With r2SCAN+rVV10, we obtain for magnesium substituting for Si at the coincidence-matched interface of Si-terminated CoSi2(111) and two sheets of graphene (interfacial area of 1.10 nm² per solute, 3:7 surface-cell matching, rotated 10.9°, strains of 0.1% and 0.1% applied to the graphene) (remark: the same calculation in r2SCAN missed its lab check; an idealized interface, with no sites tried inside the graphene) a Rice-Wang change in the work of separation per solute atom (negative if embrittling) (solute on the CoSi2 fracture surface) of 0.21 eV and a change in the work of separation per area (solute on the CoSi2 fracture surface) of 0.03 J/m².

Calculations on an individual silver atom adsorbed on the (111) surface of nickel under an equibiaxial compressive strain of 1.5% with RPBE yield a distance to the nearest Ni atom (at the easiest hop's saddle) of 2.57 Å, a height above the clean surface's outermost atom (at the easiest hop's saddle) of 2.19 Å, a Bader charge (at the easiest hop's saddle) of 0.07 e and a magnitude of its Hirshfeld spin moment (at the easiest hop's saddle) of 0.00 μB.

Calculations on a H_i-As_C pair in cubic diamond (C) (total magnetic moment 0 μB for q = +2 and 1 μB for q = +1) with DD-r2SCAN (remark: the pair isn't bound at some charges) yield a mass-weighted displacement ΔQ between the charge states (+2/+1) of 1.33 amu^½ Å and a largest displacement of an atom between the charge states (+2/+1) of 0.54 Å.

Calculations on the point defect Fe_Sn in rutile SnO2 (space group P42/mnm) (total magnetic moment 3 μB for q = +1 and 4 μB for q = 0) with r2SCAN + one-dimensional multiphonon theory with HSE06 coupling (remark: a lower electronic state was found; other routes probably dominate; such values missed their lab check badly, and real capture can be far faster) yield a direct multiphonon capture cross-section at 300 K (hole capture at charge 0) of 5.1e-18 cm².

Calculations on a single Rh atom adsorbed on Rh(211) with 15.0 preadsorbed O atoms per nm² (surface cell area 1.07 nm²) with rev-vdW-DF2 (remark: this method missed its lab check on clean surfaces; the surface itself rearranges; the layer rearranges into a higher form than its reference, and a lower one may exist; the search may have missed a lower arrangement of the layer) yield a formation energy (against Rh(s)) of 0.27 eV and a change in adsorption energy from the clean surface (positive if weaker) of -0.14 eV.

With rev-vdW-DF2, we obtain for an ordered monolayer of the aminosilane C14H16F17NSi (O-H* + R-SiMe2(NMe2) → O-SiMe2R* + HNMe2, R = 1H,1H,2H,2H-perfluorodecyl) on hydroxylated wurtzite ZnO(0001), with 5.6 bridging OH per nm² (grafting density 2.22 molecules/nm², 2 per simulation cell) (remark: this kind of calculation missed its lab check; the polar slab has an unscreened field; such tilts were far too large) a mean tilt of the tails from the surface normal of 52 degrees.

Calculations on GeH4 adsorbed on chlorinated rutile TiO2(110), with 2.6 terminal Cl and 2.6 bridging Cl per nm² (coverage 0.87 per nm², intact) with rev-vdW-DF2//r2SCAN+rVV10 (remark: not checked against measurements; depends on the slab's thickness; at best metastable, as a reacted form is lower in r2SCAN+rVV10) yield an adsorption energy (negative if bound) of -0.48 eV.

With DFT-r2SCAN, we obtain for HfB2 (hafnium boride) (space group P6/mmm) (structure type AlB2, tensile axis ∥ [2-1-10], other σij = 0) (remark: past the first instability in r2SCAN) a distance between the B-B neighbours that the load stretches most (at 27.5% tensile strain) of 2.219 Å, a distance between the B-B neighbours that the load stretches most (at 30% tensile strain) of 2.253 Å and a distance between the B-B neighbours that the load stretches most (at 32.5% tensile strain) of 2.288 Å.

Calculations on nitrogen interstitial near the heterointerface of an amorphous HfO2 film on amorphous InGaZn4O7 (0.6 Å into the amorphous HfO2 from interface 2, bonded to 3 O at charge +5, bonded to 1 Hf + 1 In + 1 O + 1 Zn at charge -1) with DFT-HSE06 (remark: one site in one model; a metastable level; includes a wider rearrangement of the stack; this method missed its lab check) yield a transition level above valence band of amorphous InGaZn4O7 (+1/0) of 2.41 eV, a transition level below conduction band of amorphous InGaZn4O7 (+1/0) of 0.07 eV, a transition level above valence band of amorphous HfO2 (+1/0) of 2.41 eV and a transition level below conduction band of amorphous HfO2 (+1/0) of 3.15 eV.

Calculations on Si(CH3)3(OC(CH3)(CHC(CH3)(O)))* → acac* + Si(CH3)3* on Pt(111) (acac: acetylacetonate) with rev-vdW-DF2 (remark: this method missed its lab check) yield an activation barrier from the adsorbed reactant of 1.23 eV and an energy of the transition state relative to the gas-phase reactant of -0.58 eV.

With RPBE on rescaled r2SCAN geometries, we obtain for an isolated [110] wire in vacuum, 0.48 nm in diameter, of Mo2N (molybdenum nitride) (space group I41/amd) (9 atoms/cell, cell formula Mo6N3) (remark: not checked against measurements; partly reconstructed from the ideal cut) an excess energy over the bulk crystal (0 K) of 1.271 eV/atom and an excess energy per nominal surface area (0 K) of 2.00 J/m².

Calculations on an O atom (bonded to 1 In and 2 Ga; 3.48 Å from the defect) at interstitial H (charge +1; as a hydroxyl; nearest metals Ga at 2.4 Å, In at 2.7 Å, Ga at 3.0 Å, Zn at 3.1 Å and Ga at 3.4 Å) in amorphous In-Ga-Zn oxide (In:Ga:Zn = 1:4:1) with DFT-r2SCAN (remark: such values missed their lab check; a learned potential made the glass) yield a quadrupole coupling C_Q of ¹⁷O of 6.96 MHz and a field-gradient asymmetry η of 0.17.